| formula | space group | system | theory | remark | result |
|---|---|---|---|---|---|
| Nb₂ReB₂ | P4/mbm, No. 127 | (211) face | r2SCAN | - | vacuum work function 4.3 eV |
| SiAs₂Te₄ | R3̄m, No. 166 | - | HSE06 | - | calculated E_g 0.2 eV |
| Co₂AlO₄ | Imma, No. 74 | neutral vacant oxygen site (Vac(O)) | r2SCAN | - | change in net spin moment caused by a single vacancy 0.00 μB |
| CuAl8W7O32 | C2 | - | r2SCAN+U | the magnetic order is undecided | magnetization M 0.0 μ_B/atom |
| Sc₈N₇ | Fm3̄m, No. 225 | (100) face | r2SCAN | - | surface formation energy 1.3 J/m^2 |
| Sr₂Ti₃O₈ | C2/m, No. 12 | substitutional scandium impurity at the titanium site (Sc(Ti)) | r2SCAN, against HSE06's band edges | - | donor ionization energy ΔE_D from the conduction band edge 3.54 eV; energy of the defect's acceptor level (E_VBM = 0) 1.05 eV; ionisation energy of the defect's deepest level with respect to the closer band edge 1.05 eV |
| Cd2SnSiP4 | I-4 | - | HSE06 | - | volume per atom 23 A^3/atom |
| Na₃LaO₃ | Pm3̄m, No. 221 | - | r2SCAN+rVV10 | - | formation energy -2.2 eV per atom |